Computed values

## tetragonal GeSi2Sn (P-4m2, tetragonal), biaxial ε∥ = +0.5%, (110) plane
r2SCAN results
calculated lowest direct band-gap energy E_dir: 0.441 eV

## monoclinic B7N8Sc (Cm, monoclinic)
GFN1-xTB (tight binding) results
calculated lowest direct band-gap energy E_dir: 0.512 eV